[DFT-HSE06] Na5BiO5 (C2/m), using the Ag5BiO5 cell parameters: calculated Eg (direct) = 2.375 eV